compound & space group & system & functional & average volume per atom [Å^3/atom] \\
\hline
rhombohedral Y2ScInN4 & R3m & -2.4% (0001) biaxial strain & DFT-PBE & 13.0 \\